| Crystal | Space group | System | Functional | Remark | Result |
|---|---|---|---|---|---|
| reaction Ti(C6H6)2* → Ti(cyclo[CCHCHCHCHCH])(C6H6)* + H* on Si-terminated C54-TiSi2(111) precovered with 8.8 Cl per nm² | - | A = 1.82 nm² | harmonic transition-state theory on rev-vdW-DF2 | this method missed its lab check on clean surfaces' barriers; the surface itself rearranges; an adsorbed state may be short-lived; the layer has a lower arrangement that the search missed; the barrier may be far too high, as the path may not begin at the reactant's lowest pose; the layer rearranges into a higher form than its reference, and a lower one may exist; may include a further rebuilding of the surface; only an estimate, as no saddle converged; may be too fast, as any rise to the separated fragments isn't counted | log₁₀ of the forward rate constant kf (s⁻¹) at 200 °C 3.7; log₁₀ of the forward rate constant kf (s⁻¹) at 300 °C 5.2; log₁₀ of the forward rate constant kf (s⁻¹) at 400 °C 6.4 |
| solid Ti(C12H21Si)2 (C12H21Si has SMILES Cc1c(C)c([Si](C)(C)C)[c-](C)c1C) | - | molecular crystal, space group Cmce, 2 formula units per primitive cell | PBE0-D4//rev-vdW-DF2 | the same calculation in rev-vdW-DF2 missed its lab check on differences between like compounds | static-lattice sublimation energy 105.6 kJ/mol; enthalpy of sublimation at 298 K, estimated as the static sublimation energy minus 2RT 100.7 kJ/mol; DFT-D4 dispersion term in the electronic sublimation energy 140.1 kJ/mol |
| cubic AlRh | Pm3̄m | interstitial helium diffusion, in a 1 bar helium atmosphere, treated as a dilute solid solution with no compound phases | r2SCAN+rVV10 + harmonic transition-state theory on rescaled r2SCAN geometries and vibrations | not checked against measurements | common logarithm of the permeability coefficient in atoms per metre per second at 100 °C -65.2; common logarithm of the permeability coefficient in atoms per metre per second at 400 °C -28.4; common logarithm of the permeability coefficient in atoms per metre per second at 800 °C -11.4 |
| interface-adjacent O interstitial in the Al₂O₃/Al₀.₂₅Ga₀.₇₅N(0001) heterostructure | - | 5.9 Å into the Al0.25Ga0.75N from interface 1, the Ga face, (0001), of Al0.25Ga0.75N against Al2O3, bonded to 1 Al + 3 Ga at charge +2, bonded to 1 Al + 2 Ga at charge -2 | DFT-r2SCAN | one site in one model; includes a wider rearrangement of the stack; the defect moves or rebonds away from this site; the same calculation in HSE06 missed its lab check | +2/0 trap level above the Al₀.₂₅Ga₀.₇₅N valence band edge 1.08 eV |
| gas-phase dissociative electron attachment e⁻ + TeCl(OtBu) → Te(OtBu)⁻ + Cl | - | - | r2SCAN-D4//ωB97X-D3(BJ) | not checked against measurements | thermochemical onset at 0 K 1.01 eV |
| monoclinic HfO₂ | - | pair made of tin on the hafnium site and interstitial nitrogen, charge 0, spin 1/2, about C1 symmetry, nucleus: O with 4 Hf at 2.13 to 2.28 Å, 3.59 Å from the atom with the most spin | r2SCAN on HSE06 geometries | - | quadrupolar coupling constant χ of oxygen-17 -1.09 MHz; net spin within the atom's Voronoi cell 0.008 electrons |
| clean (111) surface of rhodium | - | band of the antisymmetric deformation of CH3 bonded to O (2 modes per cell) at the reacting site before the step OMe* → O* + CH3* (earlier: OMe is adsorbed alone), simulation cell of 1.0 nm² | DFT-PBEsol | not checked against measurements | IR intensity per cell with the field normal to the surface 0.0 km/mol |
| 4H-SiC | - | pair made of magnesium on the silicon site and vanadium on the silicon site, lowest formation energy configuration for each q | DD-r2SCAN | not checked against measurements | relaxation volume at charge -2, Fermi level at the top of the valence band 12.0 Å3; Ω_rel for q = -2 with EF at the conduction-band minimum 11.0 Å3; slope of defect formation energy vs. (001) biaxial tensile strain, charge state -2, Fermi level at VBM -266 meV/%; strain sensitivity of the defect formation energy under [100] uniaxial tensile stress, signed minimum over orientations (q = -2, Fermi level at VBM) -126 meV/%; maximum strain derivative of the defect formation energy over orientations, uniaxial tension along [100], charge state -2, Fermi level at the VBM -66 meV/% |
| adsorbate-free, TiO₂-terminated (001) slab of tetragonal SrTiO₃ | - | etch step CHF3(g) → CHF2 (on 1 O and 1 Ti) + F (on 1 Ti) (CHF3 breaking its C-F bond), cell area 1.21 nm² | ωB97M-V//r2SCAN+rVV10 | not checked against measurements | activation energy Ea, referenced to the adsorbed state 1.53 eV; transition-state energy vs. reactants at infinite separation 0.88 eV; reverse reaction barrier 3.31 eV; overall energy barrier (largest energy rise from any state to any later state) 1.53 eV |
| hexagonal Co | P6₃/mmc | step along the [12̄10] direction, of the type produced by an offcut toward (101̄0), on the (101̄1)-oriented surface, one-layer step derived from non-reconstructed vicinal (404̄3), 17.0 Å terraces capped by a narrowly spaced plane pair, energetically preferred edge termination at the PBEsol level, its lowest-coordination site being Co with 8 nearest neighbors | LDA on rescaled PBEsol geometries | the same calculation in r2SCAN+rVV10 missed its lab check; depends on the convention for the terraces' area, here their perpendicular projection | E_step per period along the step 120 meV; ledge energy per unit length 49.3 meV/Å |
| loss of one H atom from adsorbed HCOOH to the Ru(0001) surface, leaving HCOO* and H*, at a CO precoverage of 5.9 per nm² | - | A = 1.02 nm² | r2SCAN+rVV10//rev-vdW-DF2 | the same calculation in rev-vdW-DF2 missed its lab check on clean surfaces' barriers | Ea from the adsorbed reactant 0.45 eV; reverse activation energy relative to the separately adsorbed products 1.47 eV; ΔEa,app (covered − clean), with gas-phase reference states -0.05 eV |
| outward diffusion of O at the Ni-terminated δ-Ni2Si(100) surface | - | axes b < a < c, 1.9 O atoms/nm², from its most stable site up to 2.15 Å deep to that on the surface | rev-vdW-DF2 + harmonic transition-state theory | not checked against measurements; a whole plane shifted sideways, so it may depend on the slab's size | log₁₀ rate constant (s⁻¹) at 200 °C 10.8; log₁₀ rate constant (s⁻¹) at 300 °C 11.2; log₁₀ rate constant (s⁻¹) at 400 °C 11.5 |
| interfacial Au at coincident Mo(110)/TiN(001) | - | 0.84 nm² of interface per solute atom, surface cell ratio 12:10, relative rotation 26.2°, residual TiN strain -1.9% / -4.1% | DFT-PBEsol | the same calculation in r2SCAN missed its lab check; an idealized interface, with no sites tried inside the TiN; the fracture surfaces are metastable | change in Griffith work of interfacial separation per solute atom (Rice-Wang, negative if embrittling), solute on the TiN fracture surface 1.10 eV |
| Si | - | pair made of substitutional aluminum and substitutional tellurium, spin-polarized, total moment 0 μB at charge state +1 and 1 μB at charge state 0 | DD-r2SCAN | depends on the cell's size | charge-state transition level (+/0) referenced to the VBM 1.01 eV; charge-state transition level (+/0) under the CBM 0.14 eV |
| CdTe | - | antimony on the cadmium site | DFT-HSE06 | a charge may not be stable; spin-orbit coupling matters here, and is left out | charge-state transition level (2+/+) referenced to the VBM 0.05 eV; charge-state transition level (2+/+) under the CBM 1.53 eV |
| wet-etch reaction in which aqueous OH⁻ breaks the Si-Si bond of silicon modeled as a SiH(SiH₃)₂-SiH₃ cluster | - | 4 extra explicit H2O, [etchant] = 1 M, associative pathway | LC-ωPBE-D3(BJ)/SMD//B3LYP-D4 | this method missed its lab check | complexation free energy at 25 °C (reactant complex minus separated reactants) 29.6 kJ/mol; activation free energy from the separated reactants to the first transition state (Si–O bond formation) at 25 °C 53.3 kJ/mol; G(first intermediate, adduct) − G(separated reactants) at 25 °C 45.8 kJ/mol; free energy of the second transition state (Si–Si bond breaking) with respect to the isolated reactants at 25 °C 75.6 kJ/mol; G(INT2) − G(separated reactants) at 25 °C (bond broken, new group on the center) 67.1 kJ/mol; ΔG‡ for H transfer via TS3 measured from the separated reactants at 25 °C 64.7 kJ/mol |
| hexagonal AlV₂C | P6₃/mmc | vacancy-assisted lanthanum migration, occupying the Al lattice site, associated with a missing Al atom | optB86b-vdW on r2SCAN geometries | the same calculation in r2SCAN missed its lab check; may not be converged with the cell's size; diffusion in real samples may be far faster | diffusion activation energy at the equilibrium vacancy concentration, bulk Al reference 2.85 eV |
| amorphous Ga-Zn oxide (Ga:Zn = 1:1) | - | Zn atom (bonded to 4 O at 1.88 to 2.01 Å), defect-free, quenched sample 3 | DFT-r2SCAN | such values missed their lab check; a learned potential made the glass | ⁶⁷Zn NQCC (C_Q) -17.9 MHz; quadrupolar asymmetry 0.68 |
| the reaction HCHO* → CH2* + O* on Ir(111) precovered with 1.9 (Cp) per nm² | - | 1.61 nm² cell | harmonic transition-state theory on optB88-vdW//rev-vdW-DF2 | the same calculation in rev-vdW-DF2 missed its lab check on clean surfaces' barriers; the layer has a lower arrangement that the search missed; any barrier to entering the layer is left out | log10 of the probability of reaction per impinging gas molecule at 300 °C, provided the layer does not block it -4.2 |
| diamond(111), with one H on each top C atom, after adsorbing 1.1 O per nm² | - | reaction 1/2 O2(g) → O(surface), cell area 0.88 nm² | HSE06//r2SCAN+rVV10 | r2SCAN+rVV10 missed its lab check on metals | mean reaction energy between zero coverage and this coverage -1.54 eV |
| H at an interstitial site in amorphous In-Ge oxide (In:Ge = 5:1 at. ratio) | - | averaged across sites | DFT-HSE06 | a learned potential made the glass; not checked against measurements; the RPA puts such levels lower in energy | Ec − E(+1/-1) (q = -1: hydride only) -1.31 eV |
| gaseous V(vinyl)4 | - | name: tetravinylvanadium | ωB97X-D3(BJ) | - | zero-point vibrational energy 4.508 eV |
| AlAs | - | missing aluminum atom, overall spin moment 2 μB when the defect charge is +1, 3 μB when it is 0, metastable arrangement when it is +1 | DD-r2SCAN | the same atoms are lower as another defect; may be a broken-symmetry spin state; the spin is unsure | ΔQ (+1/0) 3.53 amu^½ Å; maximum ionic displacement between the +1 and 0 charge states 0.20 Å |
| zinc blende GaN with Zn on 25% of the cation sites and W on 8.33% of the cation sites | - | stress-free, one quasi-random Ga32Zn12W4N48 cell | DFT (LDA) | not checked against measurements | ΔE relative to wurtzite -44.5 meV per formula unit |
| SiH3SiH2 adsorbed on Si-terminated Mo3Si(110) precovered with 5.9 I per nm² | - | 1.35 nm² cell | optB88-vdW//rev-vdW-DF2 | the same calculation in rev-vdW-DF2 missed its lab check on clean surfaces; an adsorbate has partly split | adsorption energy difference from the bare surface (positive if weaker) 1.80 eV |
| a-InGaO (In:Ga = 1:5) | - | Ga atom (bonded to 4 O; 3.57 Å from the defect) at an O vacancy holding one H (charge +1; as H on metal; the missing O was bonded to 3 Ga; nearest metals Ga at 1.8 Å, Ga at 1.9 Å, Ga at 2.2 Å, Ga at 3.6 Å and Ga at 3.8 Å) | LAK on r2SCAN geometries | such values missed their lab check; a learned potential made the glass | NQCC C_Q for Ga-71 17.4 MHz |
| amorphous GeS₂ with one added W atom | - | averaged over cells with only the lowest-energy site of each counted | r2SCAN+rVV10 on r2SCAN geometries | not checked against measurements; a learned potential made the glass; the guest binds to a flaw of the glass in some cells; inside a band | charge-state transition level (4+/2+) referenced to the VBM -0.99 eV |
| otherwise clean Si0.5Ge0.5(001)-2×1, strained to the lattice of Si (−2.0%) | - | reaction SiH2Cl* → SiH2* + Cl* (decomposition of an adsorbed fragment; the group's Cl moves to a surface Si atom that is three or more bonds from its site, and its Si atom bonds to a surface Si atom that is two bonds from its site) at the two atoms of one dimer (Si-SiH2Cl and Si-Cl), 2.36 nm² cell | transition-state theory on RPBE//r2SCAN+rVV10 | r2SCAN+rVV10 missed its lab check on barriers; a state with two lone dangling bonds may have a lower, spin-polarized form; one random arrangement of the alloy; the reference surface relaxed to a lower form | decadic logarithm of the kinetic constant for passing over the barrier, k in s⁻¹, at 400 °C 6.4; decadic logarithm of the kinetic constant for passing over the barrier, k in s⁻¹, at 600 °C 7.7; decadic logarithm of the kinetic constant for passing over the barrier, k in s⁻¹, at 800 °C 8.5; decadic logarithm of the kinetic constant for passing over the barrier, k in s⁻¹, at 1000 °C 9.0 |
| oxidation of the Si-Si bond in the silicon cluster model SiF₃-SiH₂F by H₂O₂ in aqueous solution | - | with 3 extra water molecules treated explicitly, 1 mol L⁻¹ etchant, oxidation via a multistep mechanism | ωB97M-V/SMD//B3LYP-D4 | this method missed its lab check | overall free-energy barrier ΔG‡ (25 °C, largest climb from the reactants or any earlier minimum) 39.2 kJ/mol; log10 of the pseudo-first-order Eyring rate constant per bond in s⁻¹ at 25 °C and 1 mol/L etchant 5.9; log10 k_Eyring (second order, per bond, k in L mol⁻¹ s⁻¹, dilute limit, 25 °C) 5.9 |
| GaAs | - | molybdenum on the gallium site, spin-polarized, total moment 1 μB at charge state 0 and 0 μB at charge state -1 | DFT-HSE06 | the spin is unsure; such barriers missed their lab check, and real ones can be far lower | classical barrier to electron trapping by the defect in charge state 0, from configuration-coordinate curves 0.01 eV; nonradiative electron capture barrier in the Marcus approximation, charge state 0 before capture 0.01 eV |
| Sb-for-Si substitutional defect at the coincidence heterointerface between C54 TiSi₂(001) and Ta-terminated WC-type TaN(0001) | - | one solute atom per 1.38 nm², matched at 7:19 surface cells, rotated by 4.2°, TaN strained by -1.2% and -1.8%, with a the shortest axis and c the longest | DFT-r2SCAN | not checked against measurements; an idealized interface, with no sites tried inside the TaN; the host has moments that may be an artifact; the conductor would break within itself first | free-surface segregation energy from a substitutional site in bulk TiSi₂ (negative if bound), solute on the TiSi₂ fracture surface -1.66 eV |
| α-SnO | P4/nmm | F on O's site next to K on Sn's site, charge 0, atom: O with 3 Sn at 2.13 to 2.15 Å and 1 K at 2.59 Å, 2.6 Å from the defect | HSE06 ΔSCF on r2SCAN geometries | such values missed their lab check | O 1s XPS chemical shift relative to the defect-free host -0.38 eV |